{"formula": "hafnium palladium silicide (HfPdSi)", "sg": "Pnma", "case": "substitutional Ga impurity at the Si site, 1 out of 8", "xc": "MACE-MPA-0 (machine-learned potential)", "substitution energy [eV]": 0.75}
{"formula": "scandium gallium aluminum nitride (ScGa2AlN4)", "sg": "P-42m", "case": "substitutional Sn impurity at the Al site, 1 out of 4", "xc": "SevenNet-l3i5 (machine-learned potential)", "substitution energy [eV]": 3.30}
{"formula": "ScAgGe", "sg": "P31m", "case": "Al substituting for Ge (next to 6 Ag and 3 Sc), 1 in 18", "xc": "DFT (r2SCAN)", "substitution energy [eV]": 0.27}
{"formula": "barium zirconium titanium oxide (Ba2ZrTiO6)", "sg": "Pmm2", "case": "substitutional vanadium impurity at the Ti site, 1 out of 4", "xc": "DFT (PBEsol)", "substitution energy [eV]": 2.45}
{"formula": "potassium mercury arsenide (KHgAs)", "sg": "P6_3/mmc", "case": "substitutional Al impurity at the Hg site, 1 out of 8", "xc": "r2SCAN+D3(BJ)", "substitution energy [eV]": 0.20}
{"formula": "In5AlAs6", "sg": "P1", "case": "Sn substituting for In (site 2 of 5), 1 in 10", "xc": "SevenNet-l3i5 (machine-learned potential)", "substitution energy [eV]": 0.58}
{"formula": "Mg4Ag3Au", "sg": "Im-3m", "case": "Sn substituting for Mg, 1 in 16", "xc": "DFT (PBEsol)", "substitution energy [eV]": 0.42}
{"formula": "HfSn2GeO8", "sg": "Immm", "case": "substitutional Al impurity at the Sn site, 1 out of 4", "xc": "DFT (r2SCAN)", "remark": "doubtful", "substitution energy [eV]": -1.24}